DFT results

* Sr3Ti2SnO9 in P-3m1, neutral O vacancy (next to 2 Ti), 30-atom cell: revTPSS (remark: doubtful) total magnetization of the cell 0.480 μ_B, largest on-site spin moment 0.230 μ_B
* Na2MnSnSe4 in P-4, #81, neutral Cu_i defect, 32-atom cell: HSE06 (remark: doubtful) total magnetization of the cell 1 μ_B
* Mg2ZnS2Se in Cmc21, #36, Bi_Zn defect, 1 in 8: BLYP total magnetization of the cell 1 μ_B, largest on-site spin moment 0.538 μ_B
* pyrite-type SiN2, Ni_N defect, 1 in 32: r2SCAN total magnetization of the cell 1 μ_B, largest on-site spin moment 0.366 μ_B
* hexagonal Ni3In, Si_Ni defect, 1 in 18: PBEsol (remark: doubtful) total magnetization of the cell 0.000 μ_B
* TeO3 in R-3c, no. 167, gold-for-tellurium substitution, with 12.5% gold: PBEsol+D3(BJ) total magnetization of the cell 0.996 μ_B, largest on-site spin moment 0.095 μ_B
* 3R β-CuCNS, vanadium incorporated on the Cu sublattice, 25% V: LDA total magnetization of the cell 4 μ_B, largest on-site spin moment 3.381 μ_B
* PbCo2F6 in P-31m, #162, neutral Co_i defect, 27-atom cell: WC total magnetization of the cell 19 μ_B, largest on-site spin moment 2.635 μ_B
* B2CrGaO6 in R-3, zinc substituting for boron, 1 in 8: TASK total magnetization of the cell 11 μ_B, largest on-site spin moment 3.037 μ_B
* scheelite-type YVO4 in I41/a, #88, neutral vanadium-on-Y antisite, 24-atom cell: PBEsol total magnetization of the cell 2 μ_B
* PH4I in P4/nmm, #129, Sn_P defect, 1 in 8: LDA total magnetization of the cell 0.987 μ_B, largest on-site spin moment 0.108 μ_B
* KMgTlSiTe4 in I222, Br substituting for Te, 1 in 16: r2SCAN total magnetization of the cell 1 μ_B, largest on-site spin moment 0.325 μ_B